## bare β-Si3N4(10-10), etch step *NH + HBr(g) → Br (on 1 Si) + *NH-H (HBr splitting its H-Br bond; once the site has reacted with 1 HBr), 1.32 nm² cell
r²SCAN+rVV10 results
N-H distance at the transition state (a bond that the reaction forms): 2.16 Å
scissile Br–H bond length in the transition structure: 1.50 Å